compound	space group	theory	result	lab value
BiInS	C2/m	r²SCAN shifted to the HSE06 gap + spin-orbit coupling	n (E ∥ b, λ = 589 nm) 3.52; n(589 nm) nearly ⊥ bc 3.36; principal refractive index at 589 nm (axis inclined 7° to c) 4.02	-
CaThN<sub>2</sub>	I4<sub>1</sub>/amd	r²SCAN shifted to the HSE06 gap + spin-orbit coupling	n<sub>o</sub>(589 nm) 2.81; refractive index for 589 nm light polarised parallel to the c-axis 2.78	-
K<sub>2</sub>La(NO<sub>3</sub>)<sub>5</sub>·2H<sub>2</sub>O	Fdd2	r²SCAN shifted to the HSE06 gap	n<sub>a</sub>(589 nm) 1.66; n (E ∥ b, λ = 589 nm) 1.56; refractive index for 589 nm light polarised parallel to the c-axis 1.60	refractive index = 1.582 (single crystal, at 365 nm, middle principal value), refractive index = 1.5475 (single crystal, at 1050 nm, greatest principal value)
CaMg<sub>14</sub>FeO<sub>16</sub>	Pmmm	r²SCAN+U shifted to the HSE06 gap	n<sub>a</sub>(589 nm) 1.79; n (E ∥ b, λ = 589 nm) 1.78; refractive index for 589 nm light polarised parallel to the c-axis 1.77	-
NpSe<sub>2</sub>BrCl	P-1	r²SCAN+rVV10 shifted to the HSE06 gap	principal refractive index at 589 nm (30° from b) 1.92; principal refractive index at 589 nm (axis inclined 15° to c) 2.33; index of refraction at 26° to the a-axis for a wavelength of 589 nm 2.59	-
YBiO<sub>3</sub>	R3c	r²SCAN shifted to the HSE06 gap + spin-orbit coupling	n<sub>o</sub>(589 nm) 2.32; refractive index for 589 nm light polarised parallel to the c-axis 2.27	-
Tl<sub>2</sub>PuF<sub>6</sub>	P4<sub>2</sub>/mnm	r²SCAN shifted to the HSE06 gap	n<sub>o</sub>(589 nm) 1.62; refractive index for 589 nm light polarised parallel to the c-axis 1.65	-
RbAg<sub>2</sub>PS<sub>4</sub>	I-42m	r²SCAN+rVV10 shifted to the HSE06 gap	n<sub>o</sub>(589 nm) 2.48; refractive index for 589 nm light polarised parallel to the c-axis 2.33	-
RbTlO2	R-3m	r²SCAN shifted to the HSE06 gap	n<sub>o</sub>(589 nm) 2.31; refractive index for 589 nm light polarised parallel to the c-axis 2.17	-
C<sub>30</sub>H<sub>22</sub>F<sub>10</sub>N<sub>2</sub>O<sub>4</sub>	P-1	r²SCAN+rVV10 shifted to the HSE06 gap	index of refraction at 23° to the a-axis for a wavelength of 589 nm 1.47; principal refractive index at 589 nm (axis inclined 37° to c) 1.87; principal refractive index at 589 nm (46° from b) 2.00	-
Rb<sub>3</sub>ScAs<sub>2</sub>	Ibam	r²SCAN+rVV10 shifted to the HSE06 gap	n<sub>a</sub>(589 nm) 2.91; n (E ∥ b, λ = 589 nm) 2.83; refractive index for 589 nm light polarised parallel to the c-axis 3.25	-
Cs<sub>2</sub>MnCl<sub>5</sub>	I4mm	r²SCAN+U+rVV10 shifted to the HSE06 gap	n<sub>o</sub>(589 nm) 2.03; refractive index for 589 nm light polarised parallel to the c-axis 1.79	-